Computed values

[r2SCAN with the gap of HSE06, with independent particles] HfPd₆O₈ (#225), gap: HSE06, wavelength: 270, period: 109, width: 33, height: 163: thin-film refractive index (n) at λ = 270 nm = 2.52, thin-film extinction coefficient (k) at λ = 270 nm = 1.62